Calculated properties

| Formula | Method | Remark | Formation energy E_f with respect to gaseous CH₄, H₂O and H₂ [eV] |
|---|---|---|---|
| Ru(10-15) with adsorbed CHCHC(C)O | r²SCAN+rVV10//rev-vdW-DF2 | the same calculation in rev-vdW-DF2 missed its lab check | 3.91 |